Calculated properties

With PBEsol, we obtain for a slab cut parallel to the (001) plane of Y3Sc2 (about 8 Å thick ({11-21} on the underlying hexagonal axes), with La for the outermost Sc) a work function of 2.87 eV. With PBEsol, we obtain for a (100)-oriented surface of BaPd2InGe (P4/nmm, #129) (6.7 Å film) a work function of 3.50 eV. With r2SCAN, we obtain for a (100)-oriented surface of Ta8Ag (I4/mmm, #139) (9.6 Å film) a work function of 3.89 eV. Calculations on a (10-10)-oriented surface of ZrPdSi (P-62m, #189) (11.4 Å film) with r2SCAN yield a work function of 3.18 eV. With PBEsol, we obtain for a (010)-oriented surface of VNb2TaO8 (Imm2, #44) (6.8 Å film) (remark: not the ground state) a work function of 4.07 eV. Calculations on a (11-20)-oriented surface of NbAu2 (P6/mmm, #191) (11.6 Å film) with HLE17 (remark: doubtful: the run may have ended in a false, metastable or unconverged electronic or spin state) yield a work function of 5.18 eV. With rev-vdW-DF2, we obtain for a (100)-oriented surface of Hf2IrSi2 (P4/mbm, #127) (9.3 Å film) a work function of 4.21 eV. Calculations on a (010)-oriented surface of Sr2PtZn (P2_1/m, #11) (6.6 Å film) with r2SCAN yield a work function of 2.76 eV. With HSE06, we obtain for a (001)-oriented surface of Mg5In6Ga (Immm, #71) (6.7 Å film) a work function of 4.00 eV. Calculations on a slab cut parallel to the (010) plane of RuCuO4 (about 9 Å thick ({100} on the underlying tetragonal axes)) with PBEsol yield a work function of 6.29 eV. With r2SCAN+SOC, we obtain for a (110)-oriented surface of V2NbTa2C5 (I4/mmm, #139) (6.5 Å film) a work function of 3.67 eV. With MS1, we obtain for a (010)-oriented surface of BaSi2 (C2/m, #12) (6.3 Å film) a work function of 2.54 eV. With PBEsol, we obtain for a slab cut parallel to the (100) plane of Fe3Ir8 (about 8 Å thick ({510} on the underlying cubic axes)) a work function of 5.14 eV. With MS-PBEl, we obtain for a (100)-oriented surface of VW4Si3 (I4/mcm, #140) (9.6 Å film) a work function of 4.65 eV. Calculations on a (11-20)-oriented surface of CoAg3Cu2 (P3m1, #156) (5.4 Å film) with BEEF-vdW yield a work function of 4.43 eV. Calculations on a (10-10)-oriented surface of La3RhNi2Sn3 (P-62m, #189) (6.4 Å film) with PBEsol yield a work function of 2.63 eV. With PBEsol, we obtain for the (100) surface of Cs2TcBr4I2 (I4/mmm) (7.8 Å film) a work function of 5.33 eV. With TM, we obtain for a (111)-oriented surface of RuIr3 (Pm-3m, #221) (11.0 Å film) a work function of 5.39 eV. Calculations on a (110)-oriented surface of Ru4Ir5 (I4/mmm, #139) (11.4 Å film) with r2SCAN+SOC yield a work function of 5.27 eV. With r2SCAN, we obtain for the (10-10) surface of Ba4SiGe (R-3m) (9.6 Å film) a work function of 1.98 eV. Calculations on the (110) surface of PdNi4 (I4/m) (8.0 Å film) with PBEsol yield a work function of 4.53 eV. With HSE06, we obtain for a (100)-oriented surface of CaNiSi3 (I4mm, #107) (6.1 Å film) a work function of 4.10 eV. With AM05, we obtain for a (110)-oriented surface of SrMoF6 (I4/m, #87) (4.3 Å film) a work function of 3.81 eV. With N12, we obtain for a (110)-oriented surface of Fe4CoSi (P4/mmm, #123) (7.9 Å film) a work function of 4.62 eV.